formula  space group  system  theory  remark  top optical phonon [cm⁻¹]
PtAl₇  #12  -  DFT-PBEsol  without LO-TO splitting  376
wurtzite magnesium telluride  -  -  DFT-r2SCAN  without LO-TO splitting  267
ScZrIn  P63/mmc  -  DFT-HSE06  without LO-TO splitting  238
CaSbNO₂  #46  on the lattice of SrSbNO2  MACE-MPA-0+D3(BJ) (machine-learned potential)  without LO-TO splitting  770
MgTaZn  #129  -  MACE-MPA-0 (machine-learned potential)  without LO-TO splitting  214
SrFeIrP₂  #119  -  DFT-r2SCAN  without LO-TO splitting  409
MoNi3  R-3m  -  DFT-r2SCAN  without LO-TO splitting  276
LiNbO3-type ZnSnO3  R3c  +0.75% uniaxial strain along [0001]  DFT-PBEsol  without LO-TO splitting  666
Ga4B2As3Sb3  P3m1  +1.5% biaxial strain in the (0001) plane  MACE-MPA-0 (machine-learned potential)  without LO-TO splitting  449
AlPdAu₆  #139  on the lattice of MgPdAu6  PET-OMat-S (machine-learned potential)  without LO-TO splitting  187
HgSb₂  #98  -  DFT-HSE06  without LO-TO splitting  180
PtAg₃  #221  +1% uniaxial strain along [001]  DFT-r2SCAN  without LO-TO splitting  176